Computed values

Within RPBE//rev-vdW-DF2, MoOCl₃* + AlH₃* → AlH₃Cl* + MoOCl₂* on Mo(110) (remark: only an estimate, as no saddle converged; further bonds break past the saddle) is found to have a barrier height from the separately adsorbed reactants of 1.09 eV.
the elementary step acac* + H₂O* -> Hacac* + OH* on the Ru(0001) surface (Hacac: acetylacetone (enol), acac: acetylacetonate) was studied in r²SCAN+rVV10//rev-vdW-DF2 (remark: the same calculation in rev-vdW-DF2 missed its lab check), where its barrier height from the separately adsorbed reactants equals 0.17 eV.